First-principles data

At the r2SCAN ΔSCF on r2SCAN+rVV10 geometries level, a Ga atom (bonded to 3 Cl, and to O of the surface) of intact adsorbed Ga2Cl6 on α-cristobalite SiO2 (101) with silanol number α_OH = 4.9 nm⁻² (single silanols) (coverage 0.61 per nm²) (remark: its lab check passed, but had no case like this; partly dissociated, with a bond stretched by over 18%; its calibration, in a metal, may not carry over) shows a Ga 2p3/2 BE (vs. E_vac of the adsorbate-free surface, one-point calibration to experiment) of 1125.14 eV.